Calculated properties

We ran r2SCAN on Ga_P at the P core of the 30° Shockley partial dislocation in InP (F-43m) (Burgers vector 1/6⟨112⟩, line along ⟨110⟩, glide plane (111), core structure: glide set, with its core atoms paired along the line, one defect per 16.7 Å of line) and found that its distance between Ga and its closest neighboring atom at the core, charge 0 is 2.38 Å, its Löwdin charge on Ga at the dislocation core in charge state 0 is -0.15 e, its distance of the lowest-energy site from the dislocation core centre, charge state 0 is 0.8 Å and its excess Voronoi volume, in the undecorated dislocation core, of the lowest-energy site for defect charge 0 is -3.5 %.
When Ga on Mo's site at the 1/2⟨111⟩ 71° mixed dislocation in Mo (Im-3m) (Burgers vector 1/2⟨111⟩, line along ⟨111⟩, glide plane (110), one defect per 8.1 Å of line) is calculated with PBEsol, the nearest-neighbor distance of Ga at the dislocation core is 2.49 Å, the Löwdin Q(Ga), core site is -0.84 e, the distance of the lowest-energy site from the dislocation core centre is 1.3 Å and the ΔV/V (Voronoi) of its most favorable site in the clean core is -3.4 %.
We ran r2SCAN on an extra Ga atom in amorphous WO3 (charge +3, mean over cells' lowest sites) (remark: this method missed its lab check; a learned potential made the glass) and found that its minimum interatomic distance to Ga is 1.83 Å.